Relaxed structures from a DFT study of interstitial H near the interface of Al2O3 on In0.5Ga0.5As(110)

They can include metastable forms and reference structures, such as a clean host or a free molecule. Learned potentials proposed many of the starting structures, and made any amorphous part.

A periodic cell (Al60As54Ga30H5In24O90, charge +1), relaxed in r2SCAN:
263
Lattice="11.849 0 0 0 12.4576 0 0.4713 -0.3127 30.4117" pbc="T T T"
As 1.603 4.039 0.133
As 1.623 8.136 0.185
As 7.355 8.249 0.171
As 1.683 12.238 0.432
As 7.796 4.159 0.454
Ga 3.081 6.084 0.479
Ga 9.04 1.941 0.695
Ga 8.893 6.455 0.689
Ga 2.718 2.008 0.825
Ga 8.914 10.02 0.754
As 7.726 12.28 0.796
Ga 2.799 10.114 0.899
H 8.533 12.288 2.078
In 0.213 4.068 2.376
In 0.272 8.152 2.45
In 6.077 4.091 2.511
In 6.068 8.119 2.48
As 4.413 2.031 2.59
As 4.409 6.094 2.576
As 10.43 6.143 2.569
In 0.125 12.28 2.56
As 10.473 1.977 2.658
As 4.435 10.164 2.679
As 10.423 10.164 2.659
In 5.834 12.334 2.705
As 1.678 4.048 4.585
As 7.636 4.021 4.623
Ga 9.017 6.099 4.65
As 1.723 8.147 4.633
As 7.617 8.148 4.604
Ga 8.981 1.941 4.681
Ga 3.041 1.979 4.693
Ga 3.109 6.084 4.668
Ga 3.053 10.228 4.743
Ga 8.964 10.228 4.678
As 1.713 12.321 4.652
As 7.585 12.322 4.678
As 10.342 1.929 6.743
In 6.041 4.008 6.727
In 11.94 4.008 6.684
As 4.433 6.072 6.736
As 10.345 6.08 6.726
In 6.029 8.147 6.71
In 11.932 8.16 6.682
As 10.341 10.244 6.718
In 11.945 12.318 6.724
As 4.415 1.946 6.75
As 4.441 10.235 6.77
In 6.018 12.329 6.791
Ga 3.026 1.941 8.821
Ga 8.987 1.929 8.836
As 1.658 4.007 8.789
As 7.623 3.998 8.818
Ga 3.033 6.079 8.778
Ga 8.983 6.079 8.811
As 1.673 8.158 8.763
As 7.627 8.156 8.786
Ga 3.043 10.23 8.819
Ga 8.978 10.242 8.788
As 1.68 12.31 8.807
As 7.616 12.318 8.853
As 4.427 6.067 10.808
As 10.319 10.238 10.85
As 4.387 1.927 10.891
As 10.322 1.919 10.927
In 6.005 3.98 10.891
In 11.932 3.988 10.902
As 10.336 6.07 10.888
In 6.017 8.141 10.862
In 11.93 8.162 10.85
As 4.436 10.222 10.858
In 5.989 12.327 10.922
In 11.938 12.307 10.898
Ga 8.912 6.042 12.929
Ga 3.081 6.074 12.86
As 1.72 8.153 12.891
Ga 3.122 10.217 12.947
Ga 8.861 10.27 12.853
As 1.739 12.274 12.949
As 7.51 -0.124 13.043
Ga 3.074 1.918 13.005
Ga 8.932 1.911 13.006
As 1.727 4.002 12.955
As 7.542 3.983 13.015
As 7.575 8.133 12.962
In 11.794 8.157 14.812
As 10.239 10.218 14.837
As 10.321 6.019 14.95
In 11.861 12.246 14.906
As 10.444 1.939 14.993
In 12.005 4.011 15.045
As 4.339 6.082 14.974
As 4.478 10.242 15.043
As 4.428 1.916 15.134
In 5.989 8.116 15.069
In 5.967 4.012 15.153
In 6.161 -0.112 15.357
Ga 2.544 6.349 16.655
Ga 2.747 9.941 16.766
Ga 8.933 10.245 16.918
Ga 2.809 1.953 16.997
As 7.901 3.794 16.998
Ga 8.981 5.998 17.019
As 1.659 12.222 16.964
As 1.057 8.2 17.088
As 7.574 8.05 17.189
Ga 9.57 1.739 17.309
As 1.483 4.162 17.317
As 7.799 -0.063 17.44
O 3.551 6.689 18.245
H 3.488 9.506 18.207
H 7.183 3.871 18.335
O 10.365 10.016 18.283
O 10.753 2.839 18.447
O 9.967 5.563 18.836
O 3.425 1.485 18.886
O 10.492 0.51 19.004
Al 11.326 4.445 19.047
O 4.986 4.147 19.095
Al 11.029 11.377 19.18
Al 2.137 0.175 19.295
Al 3.821 5.4 19.385
Al 3.872 8.029 19.367
Al 7.076 8.506 19.628
O 5.271 9.128 19.599
Al 9.772 9.153 19.73
O 8.093 9.929 19.703
O 0.822 11.226 19.765
Al 11.181 1.855 19.935
Al 4.035 2.765 19.944
O 8.798 7.714 19.864
O 6.314 11.629 20.099
O 1.127 1.414 20.243
O 2.809 4.172 20.213
Al 9.017 6.081 20.236
O 3.264 11.313 20.22
Al 6.255 4.097 20.341
O 2.308 8.416 20.309
O 5.951 2.376 20.396
O 0.726 5.768 20.413
O 4.567 6.665 20.41
Al 4.922 10.667 20.394
O 7.361 5.458 20.513
Al 1.939 10.147 20.522
Al 6.356 0.756 20.745
O 10.994 3.65 20.719
O 11.296 8.591 20.691
O 10.108 10.814 20.765
Al 8.141 11.267 20.767
Al 0.822 7.457 20.873
O 8.086 0.604 21.098
O 6.759 8.014 21.412
Al 1.681 4.684 21.469
Al 5.926 6.421 21.547
O 3.577 2.195 21.632
O 10.699 1.244 21.669
Al 1.886 1.849 21.762
O 5.423 4.595 21.855
O 9.86 5.996 21.852
Al 11.211 10.017 21.968
O 5.307 0.483 22.089
O 1.222 10.022 22.139
Al 9.049 1.481 22.221
Al 10.265 4.272 22.211
O 5.019 10.254 22.163
O 7.793 10.563 22.421
O 1.188 3.259 22.516
O 8.796 3.218 22.593
Al 6.508 9.308 22.567
O 2.638 5.51 22.702
O 0.601 7.168 22.709
O 1.452 0.559 22.925
Al 4.844 2.052 22.949
Al 11.509 0.489 23.035
Al 10.655 7.239 22.969
O 5.202 6.673 23.133
O 10.433 8.967 23.191
Al 4.337 5.101 23.296
O 11.1 11.312 23.313
Al 4.81 11.692 23.266
O 8.972 0.515 23.711
O 11.176 4.447 23.699
Al 1.983 9.704 23.683
O 2.931 8.249 23.839
O 6.495 2.081 23.859
Al 1.987 6.689 23.9
O 4.292 3.483 24.011
Al 7.995 11.464 23.963
O 4.121 0.81 24.137
Al 7.665 3.406 24.082
O 3.174 10.989 24.13
O 6.185 8.791 24.202
O 6.295 11.784 24.246
Al 0.511 3.055 24.279
Al 2.384 0.577 24.444
O 11.225 1.622 24.353
Al 4.565 7.703 24.398
O 6.977 4.843 24.645
O 10.158 6.776 24.597
Al 10.756 10.127 24.606
O 3.635 6.082 24.896
O 0.708 9.65 24.889
O 2.088 2.248 24.971
O 8.942 10.39 24.994
Al 6.112 0.846 25.212
Al 9.568 1.361 25.219
Al 11.264 5.401 25.234
O 8.872 2.998 25.338
O 0.943 6.454 25.389
Al 3.717 2.839 25.539
O 12.128 3.908 25.835
Al 6.576 8.566 25.921
O 2.009 -0.187 26.017
O 7.765 0.579 25.956
Al 3.293 11.025 25.965
O 7.562 7.08 26.092
Al 9.313 7.097 26.128
O 4.843 8.222 26.132
O 5.046 1.853 26.31
Al 6.889 5.38 26.283
O 4.875 11.413 26.349
O 10.889 10.48 26.43
Al 3.82 5.654 26.62
O 3.021 4.034 26.714
O 10.239 5.718 26.744
Al 0.69 9.833 26.704
O 2.51 9.716 26.846
Al 9.017 10.175 26.798
O 10.134 1.477 26.878
O 7.168 9.882 26.935
Al 9.004 3.115 27.145
O 5.408 5.49 27.071
Al 1.219 6.83 27.142
Al 1.346 3.743 27.23
O 9.518 8.46 27.236
O 2.931 6.989 27.435
O 7.763 4.374 27.48
Al 3.774 8.584 27.537
O 12.164 8.279 27.585
Al 7.902 0.412 27.719
Al 1.806 0.513 27.668
Al 5.754 10.759 27.71
O 0.93 2.062 27.787
O 0.764 5.308 27.961
O 9.062 11.542 27.981
Al 4.976 1.28 28.062
O 0.619 11.577 28.216
O 6.27 -0.068 28.273
O 3.376 0.687 28.256
Al 11.081 1.934 28.271
O 8.061 2.053 28.264
O 10.404 3.575 28.317
Al 10.87 5.268 28.342
O 4.769 9.583 28.524
Al 10.671 8.291 28.629
Al 6.97 3.388 28.847
Al 10.635 11.552 28.854
O 5.447 2.641 28.991
H 1.121 11.495 29.172
O 10.516 6.653 29.347
O 10.698 0.773 29.522
O 10.593 9.863 29.476
H 4.613 5.778 29.735

A periodic cell (Al60As54Ga30H5In24O90, net moment 1 μB), relaxed in r2SCAN:
263
Lattice="11.849 0 0 0 12.4576 0 0.4713 -0.3127 30.4117" pbc="T T T"
As 1.829 4.364 0.08
As 1.75 8.387 0.13
As 7.387 8.46 0.172
As 7.609 4.348 0.431
Ga 3.417 2.61 0.512
Ga 3.258 6.404 0.48
Ga 9.179 2.389 0.583
Ga 8.842 6.569 0.59
Ga 9.03 10.195 0.611
As 8.027 0.078 0.695
As 2.128 0.237 0.711
Ga 2.9 10.343 0.889
H 8.885 0.16 1.935
In 0.414 4.298 2.311
As 10.491 6.311 2.444
In 0.338 8.345 2.378
In 6.114 0.098 2.543
In 6.173 8.359 2.494
As 10.569 10.412 2.537
In 0.224 0.137 2.593
As 4.633 2.24 2.599
As 10.573 2.29 2.619
In 6.174 4.351 2.638
As 4.512 6.353 2.623
As 4.576 10.445 2.637
As 7.75 0.092 4.614
Ga 3.164 2.201 4.642
As 1.812 4.279 4.56
Ga 9.179 6.335 4.595
As 1.807 8.38 4.577
As 7.78 8.39 4.571
Ga 9.141 10.468 4.595
As 1.823 0.097 4.668
Ga 9.131 2.179 4.661
As 7.798 4.27 4.661
Ga 3.205 6.335 4.679
Ga 3.163 10.46 4.684
In 0.214 0.078 6.737
In 6.151 0.08 6.71
As 10.467 2.148 6.737
As 4.544 2.156 6.708
In 0.221 4.22 6.654
In 6.154 4.23 6.722
As 4.555 6.304 6.728
As 10.483 6.3 6.695
In 0.21 8.386 6.66
In 6.173 8.367 6.664
As 4.564 10.445 6.702
As 10.464 10.463 6.683
As 1.791 8.364 8.747
As 1.813 0.052 8.797
As 7.723 0.061 8.802
Ga 3.164 2.14 8.798
Ga 9.094 2.131 8.808
As 1.792 4.207 8.759
As 7.734 4.204 8.808
Ga 3.156 6.286 8.766
Ga 9.107 6.278 8.781
As 7.747 8.354 8.757
Ga 3.172 10.429 8.754
Ga 9.091 10.445 8.752
As 4.524 6.25 10.81
In 0.193 8.346 10.841
In 6.129 8.314 10.829
As 4.555 10.404 10.781
As 10.428 10.42 10.823
In 0.195 0.036 10.87
In 6.11 0.05 10.886
As 4.506 2.11 10.891
As 10.436 2.11 10.885
In 0.205 4.17 10.864
In 6.12 4.177 10.886
As 10.455 6.251 10.869
Ga 3.215 10.386 12.842
Ga 8.975 10.414 12.838
As 1.811 -0.027 12.931
As 1.819 4.149 12.937
Ga 3.162 6.234 12.86
Ga 9.065 6.234 12.946
As 1.813 8.322 12.895
As 7.678 8.288 12.933
As 7.647 0.048 12.996
Ga 3.168 2.062 13.008
Ga 9.037 2.092 12.952
As 7.667 4.173 13.001
As 4.628 10.436 14.847
In 11.893 -0.077 14.87
In 12.008 8.378 14.944
As 10.305 10.327 14.86
As 10.49 2.083 14.957
In 0.234 4.129 15.021
As 4.418 6.201 14.969
As 10.493 6.218 14.99
In 6.042 8.254 15.007
In 6.03 4.116 15.094
As 4.483 2.026 15.159
In 6.282 0.035 15.296
Ga 2.638 6.449 16.678
Ga 3.105 10.361 16.736
As 1.629 -0.094 16.928
Ga 8.937 10.281 16.922
Ga 2.814 2.021 17.036
As 7.932 3.874 16.953
Ga 9.047 6.053 16.984
As 7.585 8.088 17.14
As 1.469 8.524 17.144
Ga 9.581 1.825 17.267
As 1.514 4.252 17.313
As 7.835 0.004 17.445
H 4.095 10.539 17.959
H 7.155 4.031 18.242
O 3.587 6.572 18.327
O 10.305 9.951 18.308
O 10.836 2.766 18.443
O 9.976 5.507 18.834
O 3.378 1.395 18.922
O 10.424 0.432 19.102
Al 11.333 4.393 19.099
O 4.981 3.978 19.16
Al 10.948 11.298 19.249
Al 2.072 0.09 19.311
Al 3.792 5.207 19.395
Al 3.826 7.776 19.587
Al 7.005 8.392 19.597
O 5.129 8.955 19.559
Al 9.698 9.042 19.727
O 8.014 9.819 19.72
O 0.766 11.123 19.736
O 8.715 7.593 19.823
Al 11.13 1.773 19.99
Al 3.994 2.612 20.032
O 6.23 11.505 20.099
O 2.765 4.023 20.237
Al 8.971 5.964 20.219
O 1.071 1.308 20.299
Al 4.822 10.537 20.325
O 3.166 11.202 20.256
Al 6.227 3.927 20.432
O 0.669 5.616 20.399
O 2.254 8.295 20.354
O 5.892 2.215 20.484
O 7.328 5.305 20.523
O 4.502 6.43 20.523
Al 1.844 10.047 20.568
O 10.864 3.542 20.729
O 11.21 8.444 20.685
Al 6.251 0.589 20.842
O 10.038 10.68 20.793
Al 8.074 11.137 20.811
Al 0.742 7.321 20.883
O 7.988 0.455 21.168
O 6.685 7.878 21.377
Al 1.64 4.544 21.497
Al 5.918 6.256 21.599
O 10.612 1.159 21.747
O 3.501 2.074 21.71
Al 1.812 1.702 21.847
O 9.779 5.87 21.844
O 5.435 4.442 21.94
Al 11.124 9.88 22.008
O 5.145 0.319 22.139
O 4.959 10.074 22.093
Al 10.128 4.128 22.232
O 1.108 9.867 22.163
Al 8.949 1.351 22.282
O 7.738 10.422 22.445
O 1.11 3.148 22.534
Al 6.443 9.18 22.541
O 8.653 3.086 22.631
O 2.606 5.406 22.689
O 0.522 7.008 22.687
O 1.327 0.448 22.998
Al 4.766 1.899 23.043
Al 10.58 7.104 22.954
Al 11.406 0.364 23.11
O 5.17 6.544 23.16
O 10.34 8.821 23.206
Al 4.676 11.472 23.244
Al 4.297 4.968 23.345
O 10.975 11.181 23.336
O 11.053 4.258 23.697
Al 1.941 9.67 23.744
O 8.854 0.383 23.766
O 2.859 8.159 23.836
O 6.384 1.882 23.927
Al 1.926 6.582 23.872
O 3.032 11.046 23.872
Al 7.878 11.338 24.011
Al 7.499 3.227 24.141
O 4.204 3.359 24.055
O 6.124 8.661 24.179
O 6.163 11.559 24.224
O 4.095 0.774 24.335
Al 0.438 2.857 24.303
O 11.082 1.469 24.45
Al 4.489 7.589 24.385
Al 2.356 0.263 24.528
O 10.071 6.606 24.556
Al 10.674 9.997 24.634
O 6.802 4.671 24.694
O 3.574 5.97 24.885
O 0.584 9.537 24.876
O 1.976 2.035 24.962
O 8.871 10.249 25.017
Al 11.18 5.232 25.194
Al 5.819 0.532 25.337
Al 9.413 1.228 25.28
O 0.868 6.287 25.327
O 8.706 2.856 25.404
Al 3.606 2.588 25.524
O 12.044 3.766 25.812
Al 6.545 8.369 25.864
O 7.587 0.344 26.006
O 7.49 6.886 26.083
Al 9.236 6.925 26.078
O 4.86 7.98 26.136
O 1.926 12.12 26.137
Al 6.756 5.215 26.331
O 4.862 11.557 26.35
O 4.935 1.761 26.506
O 10.822 10.379 26.526
Al 3.746 5.483 26.59
O 2.57 9.52 26.562
O 2.95 3.883 26.657
O 10.154 5.566 26.705
Al 0.774 9.713 26.678
Al 8.905 10.022 26.806
O 7.081 9.685 26.908
O 9.863 1.343 27
Al 3.256 11.152 26.994
Al 1.155 6.662 27.065
Al 8.821 2.966 27.221
Al 1.292 3.609 27.17
O 5.295 5.309 27.172
O 9.448 8.303 27.156
O 2.86 6.833 27.395
Al 3.686 8.435 27.38
O 12.119 8.101 27.484
O 7.585 4.222 27.554
Al 5.796 10.698 27.594
Al 7.907 0.274 27.762
O 0.916 2.023 27.825
Al 1.376 0.211 27.901
O 0.685 5.166 27.916
O 0.917 10.868 28.038
O 9.021 11.355 27.988
Al 4.828 0.967 28.123
O 3.227 0.126 28.205
O 4.441 9.795 28.222
Al 11.023 1.811 28.293
O 7.803 1.931 28.331
O 10.278 3.455 28.279
Al 10.795 5.121 28.288
Al 10.914 11.102 28.316
O 6.249 -0.238 28.383
Al 10.642 8.123 28.518
O 11.479 0.228 28.824
Al 6.73 3.239 28.916
O 5.188 2.305 29.28
O 10.45 6.52 29.286
O 10.594 9.661 29.363
H 4.862 6.125 29.801
H 1.529 -0.213 30.071

A periodic cell (Al60As54Ga30H5In24O90, charge -1), relaxed in r2SCAN:
263
Lattice="11.849 0 0 0 12.4576 0 0.4713 -0.3127 30.4117" pbc="T T T"
As 1.881 4.5 0.093
As 7.401 8.531 0.137
As 1.767 8.602 0.16
Ga 9.412 2.456 0.383
As 7.66 4.362 0.392
As 7.922 0.099 0.49
As 1.987 0.46 0.505
Ga 3.39 2.65 0.536
Ga 3.26 6.56 0.459
Ga 8.819 6.613 0.539
Ga 8.998 10.292 0.614
Ga 2.887 10.623 0.88
H 8.907 0.501 1.585
In 0.407 4.396 2.284
As 10.487 6.413 2.407
In 0.307 8.47 2.358
In 6.161 8.483 2.445
In 6.183 0.189 2.478
In 0.22 0.291 2.482
As 10.566 10.548 2.506
As 4.69 2.335 2.583
As 10.54 2.402 2.601
In 6.212 4.453 2.567
As 4.535 6.458 2.59
As 4.581 10.589 2.611
As 1.831 4.353 4.527
As 1.812 8.465 4.541
As 7.786 8.496 4.527
As 1.822 0.186 4.581
As 7.783 0.195 4.575
Ga 3.196 2.275 4.59
Ga 9.153 2.29 4.639
As 7.802 4.372 4.63
Ga 3.211 6.416 4.636
Ga 9.183 6.432 4.556
Ga 3.164 10.553 4.643
Ga 9.155 10.571 4.566
In 0.24 4.295 6.619
In 6.184 8.445 6.62
In 0.228 8.46 6.628
In 0.234 0.16 6.667
In 6.171 0.155 6.654
As 4.555 2.226 6.681
As 10.481 2.228 6.722
In 6.162 4.306 6.683
As 4.563 6.381 6.697
As 10.495 6.377 6.664
As 4.572 10.523 6.667
As 10.483 10.539 6.657
As 1.808 4.265 8.734
Ga 3.172 6.345 8.739
Ga 9.121 6.334 8.749
As 1.806 8.423 8.724
As 7.758 8.412 8.724
Ga 3.188 10.489 8.72
Ga 9.108 10.504 8.722
As 1.821 0.11 8.751
As 7.734 0.118 8.766
Ga 3.181 2.194 8.768
Ga 9.111 2.188 8.784
As 7.744 4.259 8.778
In 0.211 0.077 10.829
In 0.222 4.211 10.837
As 4.537 6.291 10.792
As 10.467 6.292 10.848
In 0.208 8.387 10.816
In 6.144 8.355 10.797
As 4.567 10.447 10.756
As 10.44 10.461 10.803
In 6.13 0.09 10.854
As 4.52 2.149 10.872
As 10.45 2.151 10.868
In 6.136 4.217 10.857
Ga 3.175 6.259 12.844
Ga 3.229 10.412 12.818
Ga 8.993 10.436 12.823
As 1.817 -0.003 12.905
Ga 9.055 2.114 12.934
As 1.831 4.172 12.919
Ga 9.083 6.258 12.93
As 1.825 8.348 12.878
As 7.691 8.31 12.91
As 7.663 0.071 12.975
Ga 3.183 2.082 12.99
As 7.683 4.195 12.978
As 4.649 10.447 14.822
In 11.904 -0.07 14.854
In 12.031 8.39 14.939
As 10.315 10.331 14.855
As 10.498 2.092 14.95
In 0.246 4.136 15.004
As 4.429 6.207 14.958
As 10.508 6.23 14.985
In 6.057 8.259 14.986
As 4.492 2.029 15.15
In 6.04 4.121 15.065
In 6.304 0.045 15.279
Ga 2.65 6.421 16.679
Ga 3.14 10.362 16.722
As 1.638 -0.113 16.913
As 7.929 3.874 16.941
Ga 8.94 10.265 16.92
Ga 2.818 2.001 17.032
Ga 9.056 6.045 16.979
As 7.583 8.077 17.132
As 1.509 8.519 17.133
Ga 9.585 1.834 17.262
As 1.512 4.228 17.304
As 7.85 0 17.44
H 4.143 10.551 17.935
H 7.134 4.042 18.217
O 3.577 6.514 18.341
O 10.288 9.905 18.315
O 10.837 2.728 18.469
O 3.364 1.354 18.915
O 9.972 5.455 18.851
O 10.417 0.384 19.134
Al 11.336 4.356 19.134
O 4.956 3.932 19.172
Al 2.061 0.046 19.307
Al 10.934 11.248 19.263
Al 3.761 5.152 19.419
O 5.12 8.898 19.546
Al 3.815 7.722 19.598
Al 6.987 8.333 19.606
Al 9.68 8.977 19.727
O 8 9.757 19.746
O 0.763 11.075 19.71
O 8.687 7.525 19.814
Al 11.125 1.722 20.018
Al 3.978 2.553 20.043
O 6.237 11.463 20.077
Al 8.953 5.9 20.232
O 3.161 11.144 20.232
O 1.065 1.255 20.312
O 2.739 3.957 20.255
O 2.236 8.238 20.344
Al 4.826 10.494 20.301
Al 6.203 3.868 20.442
O 0.66 5.552 20.4
O 5.888 2.157 20.454
O 7.307 5.242 20.538
O 4.477 6.377 20.544
Al 1.833 9.996 20.552
O 11.177 8.367 20.681
Al 6.257 0.54 20.837
O 10.884 3.489 20.763
O 10.029 10.622 20.796
Al 8.076 11.082 20.831
Al 0.726 7.262 20.885
O 7.99 0.398 21.188
O 6.667 7.81 21.386
Al 1.612 4.464 21.522
Al 5.893 6.188 21.621
O 3.488 1.995 21.71
O 10.605 1.116 21.782
O 9.771 5.8 21.848
Al 1.797 1.628 21.873
O 5.4 4.368 21.947
Al 11.1 9.82 22.016
O 5.155 0.263 22.128
O 1.075 9.793 22.131
O 4.981 10.026 22.055
Al 8.94 1.3 22.311
Al 10.13 4.065 22.271
Al 6.438 9.129 22.539
O 7.745 10.366 22.467
O 1.119 3.07 22.592
O 8.645 3.032 22.651
O 2.584 5.338 22.695
O 0.503 6.944 22.679
Al 10.564 7.053 22.945
O 1.296 0.375 23.007
Al 4.735 1.818 23.063
Al 11.379 0.31 23.154
O 5.158 6.452 23.188
O 10.299 8.767 23.204
Al 4.672 11.413 23.223
O 10.953 11.121 23.336
Al 4.265 4.882 23.367
O 11.054 4.175 23.739
Al 1.93 9.58 23.706
O 3.028 10.942 23.739
O 8.856 0.336 23.794
O 2.846 8.069 23.794
O 6.362 1.824 23.919
Al 1.899 6.512 23.875
Al 7.872 11.304 24.028
O 4.138 3.269 24.072
Al 7.49 3.154 24.165
O 6.08 8.602 24.165
O 6.153 11.484 24.225
O 4.07 0.646 24.312
Al 0.444 2.755 24.386
Al 4.451 7.505 24.388
Al 2.321 0.097 24.524
O 11.066 1.39 24.517
O 10.055 6.535 24.529
Al 10.684 9.949 24.646
O 6.804 4.614 24.691
O 0.554 9.412 24.812
O 3.541 5.884 24.903
O 1.956 1.863 25.049
O 8.898 10.226 25.048
Al 11.193 5.173 25.219
Al 5.772 0.453 25.336
O 0.852 6.251 25.33
Al 9.397 1.15 25.355
O 8.702 2.785 25.43
Al 3.549 2.522 25.568
Al 6.492 8.302 25.842
O 12.072 3.705 25.867
O 7.562 0.273 25.995
Al 9.24 6.911 26.041
O 1.75 11.695 25.956
O 7.49 6.865 26.07
O 4.847 7.858 26.14
Al 6.75 5.188 26.317
O 4.77 11.494 26.326
O 4.954 1.742 26.454
O 2.629 9.412 26.463
Al 0.906 9.923 26.522
Al 3.711 5.406 26.621
O 10.997 10.525 26.555
O 2.901 3.808 26.708
O 10.17 5.593 26.694
Al 8.727 9.951 26.789
O 6.971 9.634 26.882
Al 3.133 11.148 27.022
O 9.781 1.247 27.122
Al 1.143 6.698 27.06
O 9.483 8.342 27.069
Al 8.813 2.97 27.237
O 5.28 5.187 27.162
Al 1.245 3.58 27.31
O 2.856 6.776 27.421
Al 3.685 8.38 27.374
O 12.175 8.187 27.456
O 7.635 4.288 27.551
Al 5.703 10.69 27.583
Al 7.862 0.305 27.766
O 0.66 5.201 27.93
O 8.887 11.279 27.927
O 3.22 0.274 28.035
Al 4.84 1.043 28.104
O 0.887 2.06 28.136
O 10.282 3.474 28.18
O 1.48 10.808 28.207
Al 10.655 11.14 28.232
O 6.189 -0.235 28.343
O 7.678 1.978 28.256
Al 10.767 5.144 28.284
O 4.402 9.746 28.253
Al 10.954 1.759 28.502
Al 10.7 8.179 28.454
Al 1.493 0.337 28.665
O 11.528 0.056 28.768
Al 6.697 3.327 28.889
H 1.603 10.2 28.965
O 10.439 6.587 29.239
O 5.16 2.38 29.259
O 10.619 9.718 29.301
H 4.837 6.354 29.753
